Computed values

cubic Y2O3 (Ia-3), Si on Y's site next to a vacancy of O, charge 0, spin 1/2, on the Y site with 6 O at a mean 2.28 Å, about C1 symmetry, nucleus: Y with 5 O at 2.17 to 2.33 Å, 3.95 Å from the atom with the most spin by PBEsol on HSE06 geometries (remark: this charge is never the stable one; the isotropic part lacks core polarization) => isotropic ⁸⁹Y hyperfine coupling a -24.5 MHz, axial ⁸⁹Y hyperfine coupling b (A∥ = a + 2b) -2.40 MHz